First-principles data

Compound & Space group & Functional & Density of states N(E) averaged over approximately E$_{F}$ ± 0.2 eV [states/eV per atom] & Hill shear modulus [GPa] & VRH Young's modulus [GPa] & C$_{11}$ [GPa] & C$_{12}$ [GPa] & C$_{13}$ [GPa] \\
\hline
Nb$_{2}$TiSiC$_{4}$ & P3m1, No. 156 & GGA-PBEsol & 0.482 & 66.88 & 180.0 & 306.1 & 128.4 & 137.8 \\